Computed values

r2SCAN meta-GGA gives Ga1 In2 N4 Y1 (space group Amm2) a CBM effective mass of 0.11 m_0. DFT-LDA predicts that Al2 Te4 Zn1 (space group P4̄2m) has an elastic stiffness coefficient c33 of 62.20 GPa, an elastic stiffness coefficient c44 of 30.70 GPa, a Poisson's ratio (Voigt–Reuss–Hill average) of 0.264, a longitudinal wave velocity of the polycrystalline aggregate of 3.755 km/s, a vt (polycrystal) of 2.127 km/s and a Debye temperature from elastic constants of 229.6 K.